Calculated properties

| compound | symmetry | case | theory | remark | result |
|---|---|---|---|---|---|
| Ga$_{5}$As$_{3}$Te$_{3}$ | Cm | carriers: holes | HSE06 with spin-orbit coupling where it matters, at 300 K | - | density-of-states mass of the holes in HSE06 0.35 mₑ |
| (210) FeB-type PtY surface | - | - | r²SCAN+rVV10 | - | work function 3.5 eV |
| ($\bar{1}$13) SnSr$_{4}$N$_{4}$ surface | P$\bar{1}$ | - | r2SCAN | - | ionization energy 2.6 eV |
| Mo$_{8}$InY$_{7}$F$_{48}$ | R$\bar{3}$ | - | r²SCAN+U | - | volume 17 Å³/atom |
| Sc3MgCd4 | Im-3m | - | r2SCAN | - | density 5.87 g/cm³; energy above competing phases 11 meV/atom; cohesive energy 2.55 eV/atom; states at Fermi level 0.55 per eV per atom |
| Ga2MoO6 | Pbcn | - | r²SCAN+rVV10 | - | density 6.05 g/cm³; energy above competing phases 34 meV/atom; cohesive energy 5.33 eV/atom |
| Ti$_{3}$MgLa$_{2}$Sr$_{2}$O$_{12}$ | P1 | - | r2SCAN | - | net magnetic moment 0.0 μB/atom |
| Ti3Mo2Si3 | P63/mcm | - | r²SCAN+rVV10 | - | formation energy -0.7 eV/atom |
| AlPd$_{2}$La$_{2}$ | C2/c | - | r2SCAN | - | calculated band gap 0.0 eV |
| LiDyO2 | Pnma | O vacancy | r²SCAN, against HSE06's band edges | 4f levels left out | O vacancy's donor level below the conduction-band bottom 2.05 eV; defect's deepest level, from the nearer band edge 3.02 eV |
| MgB$_{2}$O$_{4}$ | P2$_{1}$/c | - | r2SCAN | - | volume 8 Å³/atom |
| (201) Nb$_{5}$Ta$_{7}$ surface | Cmmm | - | r2SCAN | on (201), next to Ta | barrier to splitting adsorbed H2O in r2SCAN 0.22 eV; energy of H2O's fragments side by side in r2SCAN -3.25 eV; transition-state energy for splitting H2O in r2SCAN -0.566 eV |
| Ir$_{5}$Mg$_{2}$GeB$_{2}$ | P4/mbm | - | r2SCAN | - | shear modulus 115 GPa; Young's modulus 298 GPa |
| ScY$_{2}$N$_{3}$ | P$\bar{3}$m1 | - | r2SCAN | - | binding energy of a hydrogen-like donor 0.9 meV; orbital radius of a hydrogen-like donor 109.8 Å; static permittivity that screens a point charge 69.4 |
| DyH2I | R-3m | (0001) surface | r²SCAN+rVV10 | 4f levels left out | semilocal electron affinity 3.28 eV; semilocal ionisation energy 5.15 eV |
| BiInS3 | P21/m | Sn on In's site | the study of a defect in HSE06 (with r²SCAN+rVV10's lattice and size correction) | - | defect's donor level by HSE06, below the conduction-band bottom 0.48 eV; defect's acceptor level by HSE06, above the valence-band top 1.52 eV; defect's deepest level by HSE06, from the nearer band edge 0.48 eV |
| ErBi3O6 | R-3 | - | HSE06 | 4f moments left out | net magnetic moment 0.0 μB/atom |
| N$_{6}$S$_{5}$ | C2/c | H$_{\mathrm{i}}$ defect | the study of a defect in DD-RSH-CAM (with r²SCAN+rVV10's lattice and size correction) | - | defect's acceptor level by DD-RSH-CAM, above the valence-band top 3.71 eV; defect's deepest level by DD-RSH-CAM, from the nearer band edge 2.18 eV; interstitial hydrogen's donor level below the conduction-band bottom, by DD-RSH-CAM 2.18 eV; formation energy of interstitial H⁺ at the valence-band top, from H2 gas, by DD-RSH-CAM -2.19 eV |
| ZnCdTe$_{2}$ | I$\bar{4}$2d | - | r²SCAN with spin-orbit coupling | - | split-off energy of the valence edge in r2SCAN 0.849 eV; spin splitting at the valence edge in r2SCAN 0.000 meV; linear coefficient of the valence edge's spin splitting in r2SCAN 0.07 eV Å; share of Rashba's pattern in the valence edge's spins in r2SCAN 0.00 %; share of the valence edge's spins on one axis in r2SCAN 50 % |
| (116) Ga$_{3}$RhYGe surface | I4mm | - | r2SCAN | - | surface energy 1.1 J/m2 |
| (100) spinel Rh$_{2}$MnO$_{4}$ surface | - | - | r²SCAN+U+rVV10 | - | ionization energy 4.2 eV |
| wolframite-type MoNiO$_{4}$ | P2/c | - | r2SCAN | - | density 5.77 g/cm³; energy above competing phases -69 meV/atom; cohesive energy 5.45 eV/atom |
| Ta$_{2}$Zr$_{3}$C$_{5}$ | R$\bar{3}$m | B$_{\mathrm{i}}$ defect | r2SCAN | - | binding energy of one added B atom -2.62 eV; volume that one added B atom takes up 8.3 Å³; change of the cell's net moment with one B atom added 0.00 μB |
| NbTa$_{5}$C$_{6}$ | C2/m | dilute-limit Ca incorporation | r2SCAN | - | heat of solution of Ca 0.15 eV; heat of solution of Ca at saturation 0.67 eV; change of volume by one atom of Ca 4.7 Å³ |
| double perovskite WMgLaNaO$_{6}$ | C2/m | - | r2SCAN | - | density 6.46 g/cm³; energy above competing phases -22 meV/atom; cohesive energy 6.08 eV/atom |
| (010) TiZr$_{2}$O$_{6}$ surface | Pbcn | - | r²SCAN+rVV10 | - | surface energy 1.5 J/m2 |
| In$_{8}$Ag$_{16}$B$_{8}$SeS$_{31}$ | P1 | - | r2SCAN | - | volume 20 Å³/atom |
| Zn$_{15}$CaGe$_{16}$O$_{48}$ | R3 | - | r²SCANh | - | calculated band gap 4.3 eV |
| (311) BeRu$_{2}$W surface | Fm$\bar{3}$m | - | r2SCAN | - | work function 4.1 eV |
| (100) B1 ScS surface | - | - | r2SCAN | - | work function 2.7 eV |
| V$_{3}$SeCl$_{7}$ | P3m1 | bands: r2scan | constrained RPA (on r²SCAN's bands without spin) | - | repulsion U in the frontier d bands by constrained RPA 3.4 eV; Hund's coupling J in the frontier d bands by constrained RPA 0.41 eV; ratio U/W of the frontier d bands by constrained RPA 2.34 |
| WAl | P4/nmm | (001) surface, slab: large | RPBE | - | adsorption energy of H by RPBE 0.13 eV; adsorption energy of OH by RPBE -0.764 eV; adsorption energy of H less that of OH by RPBE 0.90 eV |